Computed values

* IrAs (F-43m): r2SCAN+rVV10 mean atomic volume 20.2 Å³ per atom
* Be4LiNa3F12 (#206): r2SCAN+rVV10 net magnetic moment μ 0.00 μB/atom
* lead titanate (PbTiO3) (#221): LDA ρ 8.59 g/cm3 [lab value: PbTiO3 (tetragonal, P4mm): density = 7.999 g/cm³ (single crystal)]
* LiAcSiO4 (Pbcn): HSE net magnetic moment μ 0.00 μB/atom
* LiNaKP (#216): the Wannier-Mott model (on r2SCAN's masses and permittivity) theoretical electron–hole binding energy counted in the optical gap E_opt 0.06 eV
* Co4FeMnGe2 (#123): r²SCAN mean atomic volume 11.5 Å³ per atom
* MgZrF6 (P42/mcm): r²SCAN net magnetic moment μ 0.00 μB/atom
* Co2Na3SiO6 (#12): r²SCAN net magnetic moment μ 0.08 μB/atom
* Mn3MoB4 (#44): r²SCAN mean atomic volume 9.0 Å³ per atom
* Pa2MgO6 (#71): r2SCAN+U net magnetic moment μ 0.00 μB/atom
* SnY2Tl2S5 (#160): r2SCAN with spin-orbit coupling VBM spin splitting (r2SCAN) 24 meV, r2SCAN Rashba coefficient αR at the valence band maximum 0.26 eV Å, uniaxial share of the spin texture around the valence band maximum, calculated with r2SCAN 50 %, r²SCAN spin-splitting energy ΔE at the CBM 8 meV, Rashba parameter at the conduction band minimum (r2SCAN) 0.27 eV Å
* NbYC2 (#194): r²SCAN formation energy -0.50 eV atom⁻¹
* sodium yttrium sulfide (NaYS2) (#166): GGA-PBE net magnetic moment μ 0.00 μB/atom
* Fe2PuSi2 (#12): r²SCAN formation energy -0.44 eV atom⁻¹
* α-quartz GeO2 (P3121), no spin: r²SCAN theoretical band gap 4.22 eV [lab value: GeO2 (hexagonal, quartz type, P3121): band gap = 6.6 eV]
* copper(II) nitrate (Cu(NO3)2) (#15): r²SCAN formation energy -0.34 eV atom⁻¹ [lab value: Cu(NO3)2 (orthorhombic): formation enthalpy = -302.9 kJ/mol, or -0.3488 eV/atom]
* Al2MoF9 (P-3m1): r2SCAN+U formation energy -3.49 eV atom⁻¹
* Ga2ZnRh (#136): r²SCAN formation energy -0.43 eV atom⁻¹
* CuLi4B4 (#164): GGA-PBE ρ 2.20 g/cm3, E_hull (compound itself excluded from the hull) 60 meV atom⁻¹, cohesive energy (E_coh) 3.98 eV atom⁻¹, DOS(EF) 0.19 per eV per atom
* beta-zirconium monosilicide (#63): GGA-PBE ρ 5.59 g/cm3, E_hull (compound itself excluded from the hull) -93 meV atom⁻¹, cohesive energy (E_coh) 6.32 eV atom⁻¹, DOS(EF) 0.26 per eV per atom [lab value: ZrSi (phase not stated): density = 5.5 g/cm³]
* VNaSi2O6 (#15): r2SCAN+U E_AFM − EFM at the same geometry -9.6 meV per magnetic atom, change in ferromagnetic stabilization energy per 1% increase in volume 2.19 meV per magnetic atom, ratio of magnetic moment magnitudes, parallel to antiparallel spin order 1.01, relative volume excess of the ferromagnetic state over the antiparallel spin state 0.26 %, absolute value of the change in E(↑↓) − E(↑↑) for a volume expansion of 1% 2.19 meV per magnetic atom, unsigned relative volume change to equalize the energies of the two spin orders 3.2 %
* Ba2MgB6O12 (P-3m1): r²SCAN formation energy -2.77 eV atom⁻¹
* Cs3CrF5 (P4/mmm): r2SCAN+U mean atomic volume 21.5 Å³ per atom
* FeMnNiF6 (#8): r2SCAN+U formation energy -2.55 eV atom⁻¹